{"formula": "amorphous SiO2 with 4.1 OH/nm²", "case": "reaction O-H* + Mo(C6H6)2 → O-Mo(C6H6)(C6H6·H)* at a full inhibitor layer of bis(dimethylamino)dimethylsilane (bound by SiMe2(NMe2)2 + H* → SiC4H12N* + C2H7N; 2.1 per nm²), 1.45 nm² cell", "xc": "r2SCAN+rVV10", "remark": "one patch of a glass that a learned potential made; the slab has a lower form", "atoms-in-molecules (AIM) charge of the reacting O atom at the transition state [e]": -1.50, "atoms-in-molecules (AIM) charge of the reacting H atom at the transition state [e]": 0.41, "atoms-in-molecules (AIM) charge of the reacting Mo atom at the transition state [e]": 1.28, "atoms-in-molecules (AIM) charge of the reacting C atom at the transition state [e]": -0.32}
{"formula": "amorphous Al2O3 with 7.2 OH/nm²", "case": "reaction HBpin → B(pin)* + H* (HBpin = pinacolborane), 1.11 nm² cell", "xc": "r2SCAN+rVV10", "remark": "one patch of a glass that a learned potential made; the slab has a lower form", "atoms-in-molecules (AIM) charge of the reacting O atom at the transition state [e]": -1.73, "atoms-in-molecules (AIM) charge of the reacting Al atom at the transition state [e]": 2.54, "atoms-in-molecules (AIM) charge of the reacting B atom at the transition state [e]": 2.40, "atoms-in-molecules (AIM) charge of the reacting H atom at the transition state [e]": -0.73}